Simulation summary

reaction NiCp(NO)* → Ni(NO)* + (Cp)* on Ni-terminated δ-Ni2Si(100) (axes b < a < c) precovered with 3.8 Cl per nm², slab cell with a surface area of 1.05 nm² / rev-vdW-DF2 (remark: the barrier may be too high, as the path starts above the reactants' lowest state; the layer rearranges into a higher form than its reference, and a lower one may exist) / Ni-C bond length in the transition state (breaking bond) 2.67 Å / transition-state imaginary-mode wavenumber with immobile slab atoms, sign dropped 168 cm^-1 / q_ads(TS), net Bader charge -0.10 e / E_ZPE(TS) − E_ZPE(IS) -0.03 eV
atomic Cl adsorbed on Si-terminated NbSi2(10-12) precovered with 5.2 Cl per nm², 1.53 nm² cell / rev-vdW-DF2 / net charge of the adsorbed species by Bader analysis -0.72 e / adsorption-induced work function change 0.19 eV / top harmonic vibrational frequency of the adsorbed species 306 cm^-1